Relaxed structures from a DFT study of the etch step (*N)2SnF2 + HF(g) + H2O(g) → (*N)SnF3···*NH + H2O(g) (HF adding across the Sn-N back bond, with H2O as the proton's relay; once the site has reacted with 1 HF; Sn in place of the reacting Si atom; the site also has a dative bond to *NH2) on β-Si3N4(0001) with 6.0 NH2 and 6.0 NH per nm²

They can include metastable forms, forms that only their symmetry keeps from distorting, and reference structures, such as a clean host or a free molecule. Many lattices were held, and may come from another functional. Learned potentials proposed many of the starting structures, and made any amorphous part.

A slab (2 F, 44 H, 68 N, 44 Si and 1 Sn atoms), relaxed in r2SCAN+rVV10 with the first 60 atoms held:
159
Lattice="13.1581 0 0 -6.5791 11.3953 0 0 0 25" pbc="T T F"
H 10.907 0.976 6
H 6.859 1.361 6
H 1.971 1.461 6
H 4.328 4.775 6
H 0.28 5.159 6
H 8.55 5.26 6
H -2.251 8.573 6
H 6.859 8.958 6
H 1.971 9.058 6
H 4.546 1.866 6.36
H -0.657 2.727 6.36
H 9.269 3.005 6.359
H -2.033 5.664 6.36
H 5.922 6.525 6.36
H 2.689 6.803 6.359
H 4.546 9.463 6.36
H -0.657 10.323 6.36
H -3.89 10.602 6.359
N 8.772 0 7.197
Si 10.487 0.212 7.197
Si 7.731 1.379 7.197
Si 1.52 2.207 7.197
N -0.203 2.392 7.197
N 4.609 2.426 7.197
N 8.752 2.779 7.197
N 2.193 3.798 7.197
Si 3.908 4.011 7.197
Si 1.152 5.177 7.197
Si 8.099 6.006 7.197
N -1.97 6.225 7.197
N 6.376 6.191 7.197
N 2.173 6.577 7.197
N -4.386 7.597 7.197
Si -2.672 7.809 7.197
Si 7.731 8.975 7.197
Si 1.52 9.804 7.197
N -0.203 9.989 7.197
N 4.609 10.023 7.197
N -4.406 10.375 7.197
N 4.386 0 8.649
N 10.985 1.02 8.649
N 1.97 1.372 8.649
N 6.783 1.406 8.649
Si 5.059 1.591 8.649
Si -1.152 2.42 8.649
Si 9.251 3.586 8.649
N -2.193 3.799 8.649
N 4.406 4.818 8.649
N 0.203 5.205 8.649
N 8.549 5.171 8.649
Si -1.52 5.389 8.649
Si 5.427 6.218 8.649
Si 2.672 7.384 8.649
N 4.386 7.597 8.649
N -2.173 8.617 8.649
N 1.97 8.969 8.649
N 6.782 9.003 8.649
Si 5.059 9.188 8.649
Si -1.152 10.017 8.649
Si -3.908 11.183 8.649
N 8.78 -0.001 10.126
Si 10.496 0.197 10.104
Si 7.739 1.384 10.098
Si 1.511 2.195 10.128
N -0.226 2.41 10.112
N 4.622 2.42 10.09
N 8.751 2.794 10.093
N 2.192 3.79 10.15
Si 3.912 4.002 10.11
Si 1.159 5.179 10.111
Si 8.076 6.009 10.097
N -1.944 6.228 10.089
N 6.355 6.192 10.092
N 2.173 6.589 10.096
N 8.773 7.587 10.125
Si -2.667 7.805 10.1
Si 7.742 8.973 10.097
Si 1.509 9.804 10.101
N -0.213 9.986 10.091
N 4.626 10.015 10.095
N -4.363 10.341 10.073
N 1.942 1.287 11.51
N 6.803 1.408 11.547
Si 5.083 1.596 11.547
Si -1.24 2.446 11.508
Si 9.209 3.626 11.544
Si -1.502 5.409 11.549
Si -3.88 11.158 11.521
N 4.408 0 11.637
N 10.99 1.001 11.577
N 10.921 3.839 11.596
N 4.39 4.82 11.56
N 0.221 5.182 11.581
N 8.507 5.193 11.558
Si 5.409 6.211 11.554
Si 2.672 7.404 11.552
N 4.389 7.606 11.634
N -2.176 8.612 11.553
N 1.954 8.974 11.554
N 6.809 9.027 11.555
Si 5.091 9.184 11.55
Si -1.153 10.004 11.554
N 4.616 2.494 12.909
N 8.738 2.732 12.923
N -2.035 6.265 12.924
N 6.418 6.25 12.93
N 2.187 6.536 12.942
N -0.158 9.993 12.94
N 4.584 10.047 12.93
Si 10.452 0.188 13.033
Si 7.713 1.363 13.017
Si 3.917 4.044 13.05
Si 8.106 6.046 13.013
Si -2.683 7.847 13.025
Si 7.724 9.002 13.035
Si 1.534 9.795 13.022
N -4.43 10.392 12.955
N -0.403 2.531 13.055
Si 1.179 5.165 13.051
N -4.387 7.631 13.178
N 2.175 11.393 13.16
N 2.224 3.835 13.338
Sn 1.609 1.868 13.445
H -0.445 3.485 13.456
H -2.451 5.631 13.607
H 2.949 6.5 13.621
H 6.059 6.911 13.62
H -0.522 10.646 13.633
H 4.347 1.871 13.674
H -1.023 2.021 13.714
H 9.401 2.856 13.68
H 4.247 9.41 13.651
H -3.741 10.44 13.706
N 6.754 1.302 14.44
N 4.414 4.943 14.439
N 0.098 5.109 14.4
N 8.657 5.196 14.422
N -2.232 8.717 14.435
N 6.733 8.922 14.447
N 2.106 8.988 14.432
N 10.946 0.964 14.498
H -0.583 5.849 14.501
F 3.084 1.219 14.62
H 8.223 4.3 14.603
H 5.397 5.13 14.577
H 1.801 8.043 14.614
H -1.259 8.909 14.618
H 6.196 9.757 14.645
H 6.081 2.02 14.661
H 11.826 0.71 14.942
F 0.578 0.932 14.875
H 10.232 1.173 15.18
H 7.164 0.89 15.265
H 3.962 4.645 15.293
H 0.527 4.858 15.281
H 8.657 5.762 15.262
H -2.75 8.518 15.279
H 7.271 8.674 15.27
H 2.144 9.544 15.275
